Formula	Space group	experiment	Method	Remark	Result
Rb2Pd2Pt	P-3m1	-	DFT-r2SCAN	-	D_calc 5.12 g cm⁻³; energy relative to competing phases 10 meV/atom; cohesive energy of the solid 3.17 eV atom⁻¹; DOS at the Fermi level 0.49 per eV per atom
Sc2NCl2	R-3m	-	r2SCAN+rVV10	-	magnetic moment 0.00 μB per atom
Si, doped with 10^20 cm⁻³ Ga, grown at 850 °C	-	-	VASP (PBEsol with hybrid band edges)	in holes, at the solubility limit	base-10 logarithm of the doping limit per cm³ 19.35
Ag3Te2	P4/nmm	-	DFT-r2SCAN	-	average volume per atom 24.4 Å³/atom
Sr2Y2Cu13(0001) slab	R-3m	-	DFT-PBE	-	E_vac − EF 2.17 eV
Zr2AlSi	Amm2	-	DFT-r2SCAN	-	enthalpy of formation -0.78 eV atom⁻¹
YBiO4	P4/nbm	-	r2SCAN+rVV10	-	magnetic moment 0.00 μB per atom
ScMgGa	P-62m	-	DFT-PBE	-	D_calc 3.81 g cm⁻³; energy relative to competing phases 7 meV/atom; cohesive energy of the solid 3.17 eV atom⁻¹; DOS at the Fermi level 0.18 per eV per atom
HfZrO2	Cm	-	DFT-r2SCAN	-	modulus of elasticity in shear 132 GPa; elastic modulus 329 GPa
Sn2O3	P4_2/m	-	DFT-r2SCAN	-	magnetic moment 0.00 μB per atom
BaLuInO4	Pnma	-	DFT-r2SCAN	-	average volume per atom 14.5 Å³/atom
ZnIn2Te2O10	Pbcn	-	HSE06+D3	-	magnetic moment 0.00 μB per atom
hexagonal Y2O2S	-	density = 4.86 g/cm³	DFT-r2SCAN	-	D_calc 4.89 g cm⁻³; cohesive energy of the solid 6.89 eV atom⁻¹
ZnBeTe2	P-4m2	-	r2SCAN+rVV10	-	average volume per atom 25.2 Å³/atom
calcium-doped InP with a dopant concentration of 4×10¹³ cm⁻³ under an applied strain of +0.6%	-	-	VASP (r2SCAN)	-	impurity binding energy 28.9 meV; root-mean-square radius 3.38 nm
AlAsO4	I4_1md	AlAsO4 (P3121): formation enthalpy = -1431.1 kJ/mol (298.15 K)	DFT-r2SCAN	-	enthalpy of formation -2.15 eV atom⁻¹